r²SCAN with half a core hole predicts that the O atom (of those within 4 Å) whose 1s level changes most at an O vacancy (charge +2) in amorphous InGaZnO4 (remark: such values missed their lab check; a learned potential made the glass; some sites include a lasting rearrangement of the glass) has a shift of the centroid of the O K-edge absorption (relative to the same atom without the defect, mean over the 3 sites where it's bonded to 3 In) of -0.05 eV, a shift of the centroid of the O K-edge absorption (relative to the same atom without the defect, mean over the 7 sites where it's bonded to 1 In and 2 Ga) of -0.14 eV and a shift of the centroid of the O K-edge absorption (relative to the same atom without the defect, mean over the 8 sites where it's bonded to 1 In, 1 Ga and 1 Zn) of -0.01 eV.